* 3C-SiC [F-43m], Zn on Si's site, 3C polytype, charge -1, spin 1/2, about C3v symmetry, nucleus: Zn with 4 C at 2.01 to 2.19 Å, part of the defect, 2.19 Å from the atom with the most spin: DFT-HSE06 (remark: the isotropic part lacks core polarization) principal ⁶⁷Zn hyperfine value (smallest in size) -14.0 MHz, principal ⁶⁷Zn hyperfine value (middle in size) -48.2 MHz, principal ⁶⁷Zn hyperfine value (largest in size) -48.2 MHz
* alpha-Al2O3 [No. 167], defect pair of Zn at the Al position and Zn at the Al position, charge -1, spin 1/2, about C1 symmetry, nucleus: Zn with 6 O at 1.92 to 2.16 Å, part of the defect, 2.08 Å from the atom with the most spin: DFT-HSE06 (remark: HSE06, which gave the structure, may spread the hole too far; the isotropic part lacks core polarization) principal ⁶⁷Zn hyperfine value (smallest in size) -21.3 MHz, principal ⁶⁷Zn hyperfine value (middle in size) -48.4 MHz, principal ⁶⁷Zn hyperfine value (largest in size) -56.0 MHz
* wurtzite ZnO [P63mc], Ag on Zn's site next to a vacancy of O, charge 0, spin 1/2, about Cs symmetry, nucleus: Zn with 3 O at 1.94 to 1.95 Å, 2.77 Å from the atom with the most spin, mean of 2 alike: DFT-HSE06 (remark: this charge is never the stable one; the isotropic part lacks core polarization) principal ⁶⁷Zn hyperfine value (smallest in size) 64.6 MHz, principal ⁶⁷Zn hyperfine value (middle in size) 65.0 MHz, principal ⁶⁷Zn hyperfine value (largest in size) 84.3 MHz